DFT results

Within PBEsol, tetragonal mercury zinc telluride (Hg3ZnTe4) (space group I-42m) is found to have a formation energy of -0.21 eV per atom.
Within PET-OMat-S (machine-learned potential), orthorhombic Y-Zn-Al-Ga compound Y2Zn4AlGa3 (space group C222) is found to have a formation energy of -0.41 eV per atom.
Within PBEsol, cubic Ba3GeO5 (space group P-43m) is found to have a formation energy of -2.52 eV per atom.
Within MS0, triclinic C4F12P2 (space group P-1) (remark: doubtful: it includes the strain energy of another functional's geometry) is found to have a formation energy of -1.30 eV per atom.
Within PBEsol, SrSb2HfO6 (space group R3) is found to have a formation energy of -2.25 eV per atom.
orthorhombic RbCsAsBr5 (space group Imm2) was studied in SCAN+rVV10, where its formation energy equals -1.46 eV per atom.
Within OFR2, NaMgAu2In2 (space group P-3m1) is found to have a formation energy of -0.36 eV per atom.
Within r²SCAN+D3(BJ), monoclinic copper zinc tin oxide (Cu2ZnSnO4) (space group C2/m) is found to have a formation energy of -1.26 eV per atom.
Within MACE-MPA-0 (machine-learned potential), CaCu2As2 (space group P-3m1) is found to have a formation energy of -0.44 eV per atom.
Within PBEsol, orthorhombic molybdenum nickel germanide (MoNiGe) (space group Pnma) is found to have a formation energy of -0.25 eV per atom.
Within SevenNet-0 (machine-learned potential), Y2PtTe (space group R-3m) is found to have a formation energy of -1.33 eV per atom.
BeGaB (space group F-43m) was studied in vdW-DF2, where its formation energy equals 0.35 eV per atom.
tetragonal Pd-Ni-Ru compound Pd2NiRu5 (space group I4/mmm) was studied in PBEsol, where its formation energy equals 0.21 eV per atom.
cubic Mg-Ni-Au compound Mg2NiAu (space group Fm-3m) was studied in PBEsol, where its formation energy equals -0.35 eV per atom.
hexagonal LaFCl2 (space group P63/mmc) was studied in PBEsol+D3, where its formation energy equals -3.13 eV per atom.
Within LDA, tetragonal La-Pt-Al compound LaPt5Al2 (space group I4/mmm) (remark: doubtful: it includes the strain energy of another functional's geometry) is found to have a formation energy of -0.98 eV per atom.
orthorhombic K-Au compound KAu (space group Cmcm) was studied in PBEsol, where its formation energy equals -0.17 eV per atom.
Within PBEsol, tetragonal ZnCu2GeSe4 (space group I-4) is found to have a formation energy of -0.34 eV per atom.
trigonal vanadium molybdenum nitride (VMoN2) (space group P-3m1) was studied in MACE-MPA-0 (machine-learned potential), where its formation energy equals -0.68 eV per atom.
Within r²SCAN+SOC, triclinic TiAg4GeS6 (space group P1) is found to have a formation energy of -0.56 eV per atom.
Within LDA, orthorhombic SnSi4C2Ge3 (space group Imm2) (remark: doubtful: it includes the strain energy of another functional's geometry) is found to have a formation energy of 0.28 eV per atom.
tetragonal Mg-Pd-Ga compound Mg5PdGa (space group P4/mmm) was studied in PET-MAD-S 1.6 (machine-learned potential), where its formation energy equals -0.27 eV per atom.
Within LDA, HfTiWSn (space group P4mm) (remark: doubtful: it includes the strain energy of another functional's geometry) is found to have a formation energy of -0.24 eV per atom.
Within r²SCAN, rhombohedral strontium tin sulfide (SrSnS3) (space group R-3c) is found to have a formation energy of -1.18 eV per atom.
La2TlTe (space group Cmcm) was studied in PBEsol, where its formation energy equals -1.02 eV per atom.
rhombohedral cesium rubidium platinum hydride (CsRbPtH2) (space group R3m) was studied in PBEsol, where its formation energy equals -0.30 eV per atom.
tetragonal lithium silver gallium sulfide (LiAgGa2S4) (space group I-4) was studied in SG4 (remark: doubtful: it includes the strain energy of another functional's geometry), where its formation energy equals -0.72 eV per atom.
Within vdW-DF-C09, rhombohedral YSbO3 (space group R3m) is found to have a formation energy of -2.52 eV per atom.
Within LDA, rhombohedral bismuth tin antimonide (Bi2Sn3Sb6) (space group R3m) (remark: doubtful: it includes the strain energy of another functional's geometry) is found to have a formation energy of 0.01 eV per atom.
TaRuIrCo (space group Pmmm) was studied in HSE06 (remark: doubtful: it includes the strain energy of another functional's geometry), where its formation energy equals -0.32 eV per atom.
Within PET-OMAD-S (machine-learned potential), WMoRu4Cu2 (space group Amm2) is found to have a formation energy of 0.09 eV per atom.
orthorhombic Ti-Mo compound Ti3Mo5 (space group Amm2) was studied in HSE06, where its formation energy equals -0.05 eV per atom.